| Formula | Symmetry | Case | Method | Energy of formation [eV] |
|---|---|---|---|---|
| TaMoCo3Ni3 | Amm2 | neutral Ta-on-Co antisite (site 1 of 2), 32-atom cell, from the pure elements | PET-OMat-S (machine-learned potential) | 1.23 |